With DSH, we obtain for C(N) in NaBa4B3N6 in Im-3m (substitution level 1/12) (remark: doubtful: the run may have ended in a false, metastable or unconverged electronic or spin state) a calculated maximum bandgap in the neighbourhood of the Fermi energy of 2.103 eV, a calculated HOMO-LUMO energy gap ΔEHL of 0.000 eV and a max. atomic spin moment ms of 0.298 Bohr magnetons.
Calculations on C substituting for O (site 3 of 4) in CaAl2O4 in P21/m (12.5% C) with EV93 yield a calculated HOMO-LUMO energy gap ΔEHL of 0.600 eV.
With DFT-HSE06, we obtain for Sn(Sb) (8-fold site) in CaZn2Sb2 in Amm2 (substitution level 1/12) (remark: doubtful: it includes the strain energy of another functional's geometry) a substitution energy E_sub of 1.03 eV.
With MACE-MPA-0 (machine-learned potential), we obtain for V(Ge) (q = 0) (site 1 of 3) in Ge3Si3N8 in Cc (28-atom cell, chemical potentials of the pure elements) a formation enthalpy of 6.42 eV.
With DFT-PBEsol, we obtain for Zn(Si) (next to 3 Co, 4 Hf, 1 Nb and 1 Si) in HfNbCoSi2 in C2/m (substitution level 1/12) a substitution energy E_sub of 2.03 eV.
With DFT-HSE06, we obtain for the (001) TaIrSi surface in Pnma (d_slab = 14.5 Å) a calculated band gap of 0.00 eV.
Calculations on a neutral Mg vacancy (site 2 of 2) in Mg4SnSiO8 in P3m1 (42-atom cell, from the pure elements) with GAM yield a formation enthalpy of 8.97 eV.
Calculations on KBaTa2O6 in Fm-3m with SG4 yield a mean density of states in a window of roughly ±0.4 eV centred on EF of 0.171 states/eV per atom.
With HSE12s, we obtain for a two-dimensional (2D) nanosheet of In4Se3S in P2/m (2L) a calculated band gap of 1.99 eV.
With DFT-HSE06, we obtain for the (100) surface of Sr2NiO3Cl in P4/nmm (3.8 Å film) an ionisation energy of 6.19 eV.
With vdW-DF3-opt1, we obtain for La2Ir2Al3 in C2/m a mean density of states in a window of roughly ±0.4 eV centred on EF of 0.611 states/eV per atom.
With DFT-PBEsol, we obtain for Cd substituting for Mg in Mg2HfPd9 in P4/mmm (1 in 4) a mean density of states in a window of roughly ±0.4 eV centred on EF of 0.796 states/eV per atom.
Calculations on SrCaZrPbO6 in R3 with DFT-r2SCAN yield a volume of 14.0 A^3/atom.
Calculations on a neutral In vacancy (site 3 of 4) in In4Al3P5Sb2 in Cm (42-atom cell) with AM05 (remark: doubtful: the moment doesn't fit the electron count, so bands are partly filled on this k-mesh) yield a total spin magnetic moment of the cell of 0.639 Bohr magnetons and a max. atomic spin moment ms of 0.041 Bohr magnetons.
With DFT-HSE06, we obtain for F(O) in CoB2SnO6 in R-3 (substitution level 1/18) a calculated HOMO-LUMO energy gap ΔEHL of 0.122 eV, a total spin magnetic moment of the cell of 8 Bohr magnetons and a max. atomic spin moment ms of 2.755 Bohr magnetons.
Calculations on Nb substituting for Ta in TaWCo9Cu in R3m (1 in 4) with DFT-r2SCAN yield a substitution energy E_sub of 0.24 eV.